Computed values

Formula  Space group  Method  Mean E_vac for a set of vacancies [eV]
Zr2OsAl3  P63/mmc  r2SCAN  2.34
Sc2Hf4Re9Al3  R-3m, no. 166  r2SCAN  3.43
Mg2Al7  P-31m, no. 162  r2SCAN  0.82
MnCo4Ge6  I-42m, no. 121  r2SCAN  1.01
HfNbAl2  I4/mmm  r2SCAN  1.99
Dy4OsIn  F-43m, no. 216  r2SCAN  1.43
Ti2Al5Ge  Cmmm  r2SCAN  1.74
SrCu2Si  Cmcm, no. 63  r2SCAN  1.11